2H-TaSe<sub>2</sub> by DFT-HSE06 -> conduction-band effective mass along the lightest axis 1.3 m0, conduction-band effective mass along the heaviest axis 6.5 m0, electron DOS effective mass 5.1 m0, CB effective density of states at 300 K 2.9e+20 cm^-3, hole eff. mass 1.5 m0, effective mass of holes m<sub>h</sub> along the lowest-mass direction 1.2 m0